Calculated properties

According to PBE against the same mixture, ZrFeAs (P-62m) (compare: mixture) has a formation energy from competing phases (GGA-PBE) of 20 meV/atom.